## Y$_{3}$ScIr$_{4}$ in #123
r2SCAN meta-GGA results
real permittivity ε′ at 633 nm: -9.5
imaginary part of the dielectric function at 633 nm: 11

## TiV2Rh in F-43m
r2SCAN meta-GGA results
real permittivity ε′ at 633 nm: 8.3
imaginary part of the dielectric function at 633 nm: 30

## YPd$_{2}$GeSi in #129
r2SCAN meta-GGA results
real permittivity ε′ at 633 nm: -9.1
imaginary part of the dielectric function at 633 nm: 12

## SrIn2GeSi in P3m1
r2SCAN meta-GGA results
real permittivity ε′ at 633 nm: 17
imaginary part of the dielectric function at 633 nm: 20

## MgHf2Nb in P4/mmm
r2SCAN meta-GGA results
real permittivity ε′ at 633 nm: 1.9
imaginary part of the dielectric function at 633 nm: 17

## CsOsIrP$_{2}$ in #119
r2SCAN meta-GGA results
real permittivity ε′ at 633 nm: 13
imaginary part of the dielectric function at 633 nm: 9.0

## Zr in #72
r2SCAN meta-GGA results
real permittivity ε′ at 633 nm: -2.7
imaginary part of the dielectric function at 633 nm: 30

## PrAuSn in #186
r2SCAN meta-GGA results
real permittivity ε′ at 633 nm: 3.0
imaginary part of the dielectric function at 633 nm: 40

## LaCo$_{3}$Zn$_{2}$ in #191
r2SCAN meta-GGA results
real permittivity ε′ at 633 nm: -0.10
imaginary part of the dielectric function at 633 nm: 17

## Pd$_{7}$Cu$_{2}$ in #162
r2SCAN meta-GGA results
real permittivity ε′ at 633 nm: -14
imaginary part of the dielectric function at 633 nm: 18

## Y2Pt4AuGa3 in P-4m2
r2SCAN meta-GGA results
real permittivity ε′ at 633 nm: -6.7
imaginary part of the dielectric function at 633 nm: 12

## HfTiFe$_{2}$ in #123
r2SCAN meta-GGA results
real permittivity ε′ at 633 nm: 21
imaginary part of the dielectric function at 633 nm: 33

## Ba$_{2}$Pt$_{6}$GeSi in #12
r2SCAN meta-GGA results
real permittivity ε′ at 633 nm: 2.6
imaginary part of the dielectric function at 633 nm: 22

## ZrTa$_{5}$C$_{5}$ in #12
r2SCAN meta-GGA results
real permittivity ε′ at 633 nm: 5.3
imaginary part of the dielectric function at 633 nm: 19

## La$_{2}$Ga$_{3}$Si in #69
r2SCAN meta-GGA results
real permittivity ε′ at 633 nm: -4.1
imaginary part of the dielectric function at 633 nm: 19

## Ti3AuCN in P-3m1
r2SCAN meta-GGA results
real permittivity ε′ at 633 nm: -1.8
imaginary part of the dielectric function at 633 nm: 18

## La$_{3}$Ga$_{2}$Ge$_{2}$ in #12
r2SCAN meta-GGA results
real permittivity ε′ at 633 nm: 6.0
imaginary part of the dielectric function at 633 nm: 18

## Pd$_{3}$PtIn$_{2}$Te$_{6}$ in #164
r2SCAN+rVV10 results
real permittivity ε′ at 633 nm: -8.3
imaginary part of the dielectric function at 633 nm: 25

## La$_{2}$Pt$_{2}$Si in #71
r2SCAN meta-GGA results
real permittivity ε′ at 633 nm: 0.56
imaginary part of the dielectric function at 633 nm: 21

## Hf$_{4}$Cu$_{2}$AsP in #6
r2SCAN meta-GGA results
real permittivity ε′ at 633 nm: 5.0
imaginary part of the dielectric function at 633 nm: 14

## U$_{2}$PtAl$_{3}$ in #194
r2SCAN meta-GGA results
real permittivity ε′ at 633 nm: -1.4
imaginary part of the dielectric function at 633 nm: 26

## Ca2Rh4AuSb3 in P-4m2
r2SCAN meta-GGA results
real permittivity ε′ at 633 nm: -3.1
imaginary part of the dielectric function at 633 nm: 13

## HfFeNiAl in #216
r2SCAN meta-GGA results
real permittivity ε′ at 633 nm: 2.6
imaginary part of the dielectric function at 633 nm: 18

## BaMg$_{10}$Al$_{2}$ in #69
r2SCAN meta-GGA results
real permittivity ε′ at 633 nm: -24
imaginary part of the dielectric function at 633 nm: 21

## Pt$_{3}$Zn$_{2}$Ga in #65
r2SCAN meta-GGA results
real permittivity ε′ at 633 nm: -4.6
imaginary part of the dielectric function at 633 nm: 11

## Cu3Au-type ZrIr$_{3}$
r2SCAN meta-GGA results
real permittivity ε′ at 633 nm: 2.6
imaginary part of the dielectric function at 633 nm: 22

## TaV$_{2}$Co$_{5}$ in #139
r2SCAN meta-GGA results
real permittivity ε′ at 633 nm: 9.0
imaginary part of the dielectric function at 633 nm: 29

## CaLaY$_{2}$ in #166
r2SCAN meta-GGA results
real permittivity ε′ at 633 nm: -8.5
imaginary part of the dielectric function at 633 nm: 16

## Cu$_{3}$SnS$_{4}$ in #215
r2SCAN meta-GGA results
real permittivity ε′ at 633 nm: 5.0
imaginary part of the dielectric function at 633 nm: 2.6

## Mg$_{3}$Si$_{2}$ in #96
r2SCAN meta-GGA results
real permittivity ε′ at 633 nm: 0.07
imaginary part of the dielectric function at 633 nm: 33

## Sr$_{3}$LaFe$_{4}$O$_{12}$ in #229
r2SCAN+U results
real permittivity ε′ at 633 nm: 3.9
imaginary part of the dielectric function at 633 nm: 2.4

## WMn$_{4}$Al$_{3}$ in #123
r2SCAN meta-GGA results
real permittivity ε′ at 633 nm: 4.3
imaginary part of the dielectric function at 633 nm: 24